Computed values

MACE-MPA-0 (machine-learned potential) run on cubic aluminum monoselenide (Fm-3m) finished: isotropic shear modulus μ (Hill approximation) = 26.23 GPa, aggregate Young's modulus Y (VRH) = 67.68 GPa, stiffness matrix element C11 = 120.3 GPa, stiffness matrix element C12 = 20.49 GPa, stiffness matrix element C44 = 16.54 GPa, Poisson's ratio (Hill) = 0.290
MACE-MPA-0 (machine-learned potential) run on tetragonal U2BiSbTe2 (P-4m2), 1:1 superlattice finished: isotropic shear modulus μ (Hill approximation) = 31.91 GPa, aggregate Young's modulus Y (VRH) = 81.02 GPa, largest normal-mode wavenumber at the simulation cell's Brillouin-zone center = 122.0 cm^-1, Poisson's ratio (Hill) = 0.270
PET-OMat-S+D3(BJ) (machine-learned potential) run on Fe4Ti2SiGe (P4/nmm), 2 + 2 superlattice finished: isotropic shear modulus μ (Hill approximation) = 150.2 GPa, aggregate Young's modulus Y (VRH) = 371.6 GPa, Poisson's ratio (Hill) = 0.237, speed of sound (longitudinal, polycrystalline) = 7.552 km s⁻¹, speed of sound (shear waves, polycrystal) = 4.432 km s⁻¹, Debye temperature from elastic constants = 649.9 K
MACE-MPA-0 (machine-learned potential) run on tetragonal Sc3Ru2Co (P4/mmm) finished: isotropic shear modulus μ (Hill approximation) = 60.84 GPa, aggregate Young's modulus Y (VRH) = 158.9 GPa, stiffness matrix element C11 = 258.1 GPa, stiffness matrix element C12 = 74.90 GPa, stiffness matrix element C13 = 75.64 GPa, stiffness matrix element C33 = 257.5 GPa
SevenNet-0 (machine-learned potential) run on orthorhombic Ru2BiSb (Pmc21), 1:1 superlattice finished: isotropic shear modulus μ (Hill approximation) = 28.81 GPa, aggregate Young's modulus Y (VRH) = 80.05 GPa, largest normal-mode wavenumber at the simulation cell's Brillouin-zone center = 161.8 cm^-1, Poisson's ratio (Hill) = 0.389, speed of sound (longitudinal, polycrystalline) = 3.772 km s⁻¹, speed of sound (shear waves, polycrystal) = 1.606 km s⁻¹
PET-OMAD-S (machine-learned potential) run on orthorhombic Pb2CdSe3 (Immm) finished: isotropic shear modulus μ (Hill approximation) = 20.47 GPa, aggregate Young's modulus Y (VRH) = 54.35 GPa, largest normal-mode wavenumber at the simulation cell's Brillouin-zone center = 139.2 cm^-1, Poisson's ratio (Hill) = 0.328, speed of sound (longitudinal, polycrystalline) = 3.154 km s⁻¹, speed of sound (shear waves, polycrystal) = 1.596 km s⁻¹
PET-MAD-S 1.6 (machine-learned potential) run on monoclinic MgCdScN (P2/c), 2:2 superlattice finished: isotropic shear modulus μ (Hill approximation) = 31.13 GPa, aggregate Young's modulus Y (VRH) = 80.91 GPa, Poisson's ratio (Hill) = 0.299, speed of sound (longitudinal, polycrystalline) = 4.875 km s⁻¹, speed of sound (shear waves, polycrystal) = 2.608 km s⁻¹, Debye temperature from elastic constants = 332.5 K
MACE-MPA-0 (machine-learned potential) run on tetragonal LaRhPdBiAs (P4/nmm) finished: isotropic shear modulus μ (Hill approximation) = 25.15 GPa, aggregate Young's modulus Y (VRH) = 68.95 GPa, stiffness matrix element C11 = 126.9 GPa, stiffness matrix element C12 = 69.06 GPa, stiffness matrix element C13 = 72.34 GPa, stiffness matrix element C33 = 120.0 GPa
PET-OMat-S (machine-learned potential) run on tetragonal PtNiGe (P4/nmm) finished: isotropic shear modulus μ (Hill approximation) = 28.87 GPa, aggregate Young's modulus Y (VRH) = 82.27 GPa, stiffness matrix element C11 = 215.6 GPa, stiffness matrix element C12 = 167.2 GPa, stiffness matrix element C13 = 149.0 GPa, stiffness matrix element C33 = 296.7 GPa
MACE-MPA-0 (machine-learned potential) run on ZrTiIr6 (Fm-3m), 1 + 1 superlattice finished: isotropic shear modulus μ (Hill approximation) = 165.9 GPa, aggregate Young's modulus Y (VRH) = 417.8 GPa, Poisson's ratio (Hill) = 0.259, speed of sound (longitudinal, polycrystalline) = 5.388 km s⁻¹, speed of sound (shear waves, polycrystal) = 3.073 km s⁻¹, Debye temperature from elastic constants = 409.8 K
PET-OMat-S (machine-learned potential) run on orthorhombic Sc3AsS2 (Immm) finished: isotropic shear modulus μ (Hill approximation) = 53.16 GPa, aggregate Young's modulus Y (VRH) = 134.0 GPa, Poisson's ratio (Hill) = 0.260, speed of sound (longitudinal, polycrystalline) = 6.373 km s⁻¹, speed of sound (shear waves, polycrystal) = 3.628 km s⁻¹, Debye temperature from elastic constants = 451.8 K
EAM (force field) run on Au2Ti (Cmcm) finished: isotropic shear modulus μ (Hill approximation) = 24.76 GPa, aggregate Young's modulus Y (VRH) = 70.02 GPa, largest normal-mode wavenumber at the simulation cell's Brillouin-zone center = 211.2 cm^-1, Poisson's ratio (Hill) = 0.414, speed of sound (longitudinal, polycrystalline) = 3.486 km s⁻¹, speed of sound (shear waves, polycrystal) = 1.337 km s⁻¹
PET-OMat-S (machine-learned potential) run on orthorhombic ZrTiTaVN2 (Pmm2), 1:1 superlattice finished: isotropic shear modulus μ (Hill approximation) = 101.6 GPa, aggregate Young's modulus Y (VRH) = 261.4 GPa, Poisson's ratio (Hill) = 0.287, speed of sound (longitudinal, polycrystalline) = 6.313 km s⁻¹, speed of sound (shear waves, polycrystal) = 3.453 km s⁻¹, Debye temperature from elastic constants = 488.0 K
PET-OMat-S (machine-learned potential) run on Hf6SnGeN2 (C2/m), 2 + 2 superlattice finished: isotropic shear modulus μ (Hill approximation) = 70.45 GPa, aggregate Young's modulus Y (VRH) = 182.9 GPa, Poisson's ratio (Hill) = 0.298, speed of sound (longitudinal, polycrystalline) = 4.412 km s⁻¹, speed of sound (shear waves, polycrystal) = 2.367 km s⁻¹, Debye temperature from elastic constants = 305.8 K
EAM (force field) run on Fe2CoPdNi4 (Pmma), 2 + 2 superlattice finished: isotropic shear modulus μ (Hill approximation) = 56.46 GPa, aggregate Young's modulus Y (VRH) = 150.7 GPa, Poisson's ratio (Hill) = 0.334, speed of sound (longitudinal, polycrystalline) = 4.998 km s⁻¹, speed of sound (shear waves, polycrystal) = 2.494 km s⁻¹, Debye temperature from elastic constants = 366.9 K
MACE-MPA-0 (machine-learned potential) run on tetragonal Ti4CoCuAl4 (P4mm), 2:2 superlattice finished: isotropic shear modulus μ (Hill approximation) = 69.57 GPa, aggregate Young's modulus Y (VRH) = 178.1 GPa, Poisson's ratio (Hill) = 0.280, speed of sound (longitudinal, polycrystalline) = 6.964 km s⁻¹, speed of sound (shear waves, polycrystal) = 3.852 km s⁻¹, Debye temperature from elastic constants = 518.8 K
SevenNet-l3i5 (machine-learned potential) run on Ca4AgAuO6 (C2/m), 1 + 1 superlattice finished: isotropic shear modulus μ (Hill approximation) = 40.45 GPa, aggregate Young's modulus Y (VRH) = 103.9 GPa, Poisson's ratio (Hill) = 0.284, speed of sound (longitudinal, polycrystalline) = 4.968 km s⁻¹, speed of sound (shear waves, polycrystal) = 2.727 km s⁻¹, Debye temperature from elastic constants = 373.1 K
SevenNet-0 (machine-learned potential) run on Zr2GaC (R3m) finished: isotropic shear modulus μ (Hill approximation) = 37.36 GPa, aggregate Young's modulus Y (VRH) = 101.3 GPa, stiffness matrix element C11 = 171.5 GPa, stiffness matrix element C12 = 79.68 GPa, stiffness matrix element C13 = 96.62 GPa, stiffness matrix element C33 = 168.9 GPa
PET-OMat-S (machine-learned potential) run on orthorhombic SnGeO4 (Cmmm), 1:1 superlattice finished: isotropic shear modulus μ (Hill approximation) = 93.02 GPa, aggregate Young's modulus Y (VRH) = 239.1 GPa, Poisson's ratio (Hill) = 0.285, speed of sound (longitudinal, polycrystalline) = 6.993 km s⁻¹, speed of sound (shear waves, polycrystal) = 3.834 km s⁻¹, Debye temperature from elastic constants = 569.4 K
r2SCAN+D3(BJ) run on rhombohedral NbSeSH (R3m), 2:2 superlattice finished: isotropic shear modulus μ (Hill approximation) = 36.51 GPa, aggregate Young's modulus Y (VRH) = 90.31 GPa, stiffness matrix element C11 = 223.7 GPa, stiffness matrix element C12 = 66.94 GPa, stiffness matrix element C13 = 10.29 GPa, stiffness matrix element C33 = 48.07 GPa
PET-MAD-S 1.6+D3(BJ) (machine-learned potential) run on Zn2Cd2SSeTe2 (C2), 1 + 1 superlattice finished: isotropic shear modulus μ (Hill approximation) = 19.47 GPa, aggregate Young's modulus Y (VRH) = 51.91 GPa, largest normal-mode wavenumber at the simulation cell's Brillouin-zone center = 278.9 cm^-1, Poisson's ratio (Hill) = 0.333, speed of sound (longitudinal, polycrystalline) = 3.752 km s⁻¹, speed of sound (shear waves, polycrystal) = 1.876 km s⁻¹
PET-OMat-S (machine-learned potential) run on monoclinic Na2RhSbSe4 (P2/m), 1:1 superlattice finished: isotropic shear modulus μ (Hill approximation) = 21.59 GPa, aggregate Young's modulus Y (VRH) = 55.15 GPa, Poisson's ratio (Hill) = 0.277, speed of sound (longitudinal, polycrystalline) = 3.708 km s⁻¹, speed of sound (shear waves, polycrystal) = 2.059 km s⁻¹, Debye temperature from elastic constants = 237.0 K
MACE-MPA-0 (machine-learned potential) run on tetragonal Ti2Ni3 (I4/mmm) finished: isotropic shear modulus μ (Hill approximation) = 30.96 GPa, aggregate Young's modulus Y (VRH) = 86.25 GPa, stiffness matrix element C11 = 156.4 GPa, stiffness matrix element C12 = 152.0 GPa, stiffness matrix element C13 = 96.82 GPa, stiffness matrix element C33 = 204.2 GPa
PBEsol run on tetragonal Pt3Rh3Mg4In2 (P4/mmm), 1:1 superlattice finished: isotropic shear modulus μ (Hill approximation) = 60.94 GPa, aggregate Young's modulus Y (VRH) = 160.0 GPa, stiffness matrix element C11 = 237.8 GPa, stiffness matrix element C12 = 67.20 GPa, stiffness matrix element C13 = 126.6 GPa, stiffness matrix element C33 = 164.8 GPa